First-principles data

With hybrid DFT (HSE06), we obtain for a S substitutional on N (S_N) (site 3 of 3) in Nb2Ti2CN3 (P4mm) (1 in 12) a density of states within about 0.4 eV of the Fermi energy of 0.294 states/eV per atom.
With EAM (force field), we obtain for Mo11Ti (Cmmm) a compression modulus of 244 GPa.
Calculations on Ag2SiS3 (Cmc21) with hybrid DFT (HSE06) yield an electron effective mass of 0.24 m₀.
Calculations on a neutral vacancy on the P sublattice (V_P) (site 4 of 6) in Al2InP3 (P3m1) (48-atom cell) with DSH (remark: doubtful) yield a total magnetization of the cell of 0.500 μB and a highest spin magnetic moment among all atomic sites of 0.065 μB.
With HISS, we obtain for the (11-20) surface of In2Rh3Mg (P-3m1) (8.9 Å film) a theoretical bandgap of 0.0 eV.
Calculations on a thin film exposing the (11-20) face of CoCuS2 (about 12 Å thick (on the ordered crystal's own axes), with Cd for the outermost Co) with DFT-PBEsol yield a theoretical bandgap of 0.0 eV.
With PET-OMAD-S (machine-learned potential), we obtain for an Y substitutional on Sn (Y_Sn) in stannite CZTS (1 in 4) a substitution energy of -3.0 eV.
With hybrid DFT (HSE06), we obtain for a Si substitutional on O (Si_O) (6-fold site) in KNbO3 (potassium niobate) (Amm2) (1 in 18) (remark: doubtful) a theoretical largest spacing between adjacent energy levels near the Fermi level of 1.294 eV.
With rev-vdW-DF2, we obtain for VWS4 (Pmma) a cell volume per atom of 18 Å³ per atom.
With r²SCAN+SOC, we obtain for ScAuIn (P-6m2) a theoretical bandgap of 0.0 eV.
Calculations on a Br substitutional on S (Br_S) (site 1 of 3) in AlBa2LiS4 (P21/m) (1 in 16) with hybrid DFT (HSE06) (remark: doubtful: it includes the strain energy of another functional's geometry) yield a substitution energy of 1.5 eV.
Calculations on the (11-20) surface of TiCdTeO6 (P312) (10.3 Å film) with r²SCAN+D3(BJ)-ATM yield a theoretical minimum direct band gap of 2.560 eV.
Calculations on a neutral Se-on-S antisite in TaW3S2Se6 (P-6m2) (48-atom cell) with optPBE-vdW yield a density of states within about 0.4 eV of the Fermi energy of 0.186 states/eV per atom.
With DFT (r2SCAN), we obtain for an As substitutional on S (As_S) (next to 2 Hf and 1 Zr) in a sheet of ZrHfS2Se2 (1 in 12) (remark: doubtful) a workfunction of 6.2 eV.
With r²SCAN+D3(BJ)-ATM, we obtain for the (1 0 0) surface of Al4CuPt (C2/m) (20.2 Å film) a surface energy σ of 1.6 J/m^2.
With DFT-PBEsol, we obtain for an atomically thin sheet of ZrP2O6F2 (P-3m1) (1 layer) an ionization energy of 7.6 eV.
With DFT-PBEsol, we obtain for the (0 1 0) surface of orthorhombic barium vanadium sulfide (17.1 Å film) a magnetization M of 0.1 μB per atom.
Calculations on neutral Mg on the Cd site (Mg_Cd) (site 3 of 5) in Cd5MgS2Te4 (P1) (24-atom cell) with DFT (r2SCAN) yield a mean outward relaxation of the nearest neighbours around the defect of -0.054 Å and a largest displacement of a host atom of 0.075 Å.
Calculations on a P substitutional on Te (P_Te) (next to 1 Ca and 5 La) in La4CaTe5 (I4/m) (1 in 15) with DFT (LDA) yield a density of states within about 0.4 eV of the Fermi energy of 0.486 states/eV per atom.
With hybrid DFT (HSE06), we obtain for InPt4 (I4/m) a density of states within about 0.2 eV of the Fermi energy of 0.604 states/eV per atom.
Calculations on the (11-20) surface of Cu3PtCo3 (R3m) (6.4 Å film) with AM05 (remark: doubtful: it includes the strain energy of another functional's geometry) yield a surface energy σ of 2.5 J/m^2.
With hybrid DFT (HSE06), we obtain for Al2GeS (I-42d) an electron effective mass of 0.32 m₀.
Calculations on IrMnTiGe (F-43m) with PBEsol0 yield a theoretical largest spacing between adjacent energy levels near the Fermi level of 1.893 eV and a theoretical E_LUMO − E_HOMO of 1.893 eV.
Calculations on the (10-10) surface of Mg5Bi (R32) (8.0 Å film) with HSE03 (remark: doubtful: it includes the strain energy of another functional's geometry) yield a surface energy σ of 0.6 J/m^2.